crystal	symmetry	system	method	remark	result	measured
reaction in which aqueous H2O2 retains its O–O bond while splitting the Ti–N bond of a Ti(OH)3-NH2 cluster mimicking an oxidized titanium nitride surface	-	3 additional explicit water molecules, 1 M etchant, pathway in which the metal first binds the incoming group	LC-ωPBE-D3(BJ)/SMD//B3LYP-D4	this method missed its lab check; the change with temperature is unreliable; the metal has fewer neighbors than in many solids, so may react far more easily than its film; the metal may hold too few waters; ωB97M-V's barriers on metals are below measured ones	log10 k (Eyring, per bond, k in s⁻¹, 80 °C, 1 M etchant) 6.2	-
CH3CH2CHCH2 adsorbed on Ir(100)	-	-	rev-vdW-DF2	this method missed its lab check on binding energies	Gibbs free energy change on adsorption (harmonic) at 200 °C and 10 Pa -0.47 eV; Gibbs free energy change on adsorption (harmonic) at 300 °C and 10 Pa -0.19 eV; Gibbs free energy change on adsorption (harmonic) at 400 °C and 10 Pa 0.08 eV	-
hafnon (HfSiO4)	-	yttrium at the hafnium position neighboring an interstitial hydrogen atom, charge +1, spin 1/2, about C1 symmetry, nucleus: O with 1 Si at 1.60 Å and 2 Hf at 2.12 to 2.26 Å, 2.63 Å from the atom with the most spin	r²SCAN on HSE06 geometries	-	local spin population from Voronoi analysis 0.053 electrons	-
monoclinic ZrO2	P21/c	oxygen self-interstitial, charge -2, C1 symmetry, atom: the defect's O, with 3 Zr and 4 O as neighbours	PBEsol at r²SCAN's lattice	-	largest wavenumber from the one-atom partial Hessian (rest of the 72-site supercell frozen, one k-point) 538 cm⁻¹	-
an O vacancy near the interface of amorphous SiO2 on β-Ga2O3(-201)	-	5.7 Å into the amorphous SiO2 from interface 1, at a site bonded to 2 Si	HSE	one site in one model; not converged with the cell's size; this method missed its lab check; includes rebonding	configuration coordinate displacement ΔQ for the +2/0 transition 16.9 amu^½ Å	-
hexagonal Ru	P63/mmc	atomic iodine adsorbed on the (0001) surface, unreconstructed vicinal (01-19) surface with alternating A and B steps, mean terrace width 10.5 Å, I at the close-packed B step (triangular microfacet), bound to 2 step-edge, 2 terrace and 1 step-foot Ru atoms, one I per 8.1 Å of step length	GGA-PBEsol	not checked against measurements; on a coarse k-mesh; may be a saddle	energy above the most favorable binding site at the step 0.31 eV	-
OH-terminated SiO2(101) (α-cristobalite, single silanols, 4.9 OH nm⁻²)	-	etch step (*O)3SiF + HF(g) → (*O)2SiF2 + *OH (HF breaking the Si-O back bond; biaxially strained by -2%), cell area 1.57 nm²	r²SCAN+rVV10	-	vacuum-referenced highest occupied eigenvalue of the slab prior to the step -8.26 eV; slab conduction band minimum (CBM) including surface states, relative to vacuum, before reaction -1.50 eV; change in outward dipole moment per cell from the initial surface to the transition state -0.09 e Å	-
Si	-	cadmium on a lattice site, net spin moment: 1 μB for charge -1, 0 μB for charge -2	HISS	this method missed its lab check	(-/2-) CTL above the VBM 1.00 eV; (-/2-) CTL below the CBM 0.42 eV	Si (Fd-3m): defect level above the valence band 0.55 eV (for Cd, double acceptor, singly charged level), defect level below the conduction band 0.45 eV (for Cd, double acceptor, (-/--), substitutional)
inverse spinel Zn2SnO4	P4122	scandium at the tin position	r²SCAN	-	no. of unpaired electrons for defect charge +1 0.0; no. of unpaired electrons for defect charge 0 1; no. of unpaired electrons for defect charge -1 0.0	-
Ga vacancy near the pseudomorphic Al0.25Ga0.75N/GaN(0001) interface	-	3.5 Å deep in Al0.25Ga0.75N, from interface 2 (N-polar (000-1) GaN against Al0.25Ga0.75N), 4-fold N coordinated	HSE	one site in one model; the defect moves or rebonds away from this site; includes a wider rearrangement of the stack; this method missed its lab check	effective Hubbard correlation energy U of the defect at charge +3 0.95 eV	-
cubic SiC	F-43m	under (110)[001] shear, all other stress components relaxed	r²SCAN	-	lowest vibrational frequency of a small supercell strained 24.5% in shear (rigid translations removed, imaginary shown as negative) 6.78 THz	-
hexagonal TaN	P-62m	nickel at the nitrogen position	r²SCAN	not checked against measurements; may not be converged with the cell's size	solution energy of Ni relative to bulk Ni and N2 6.50 eV	-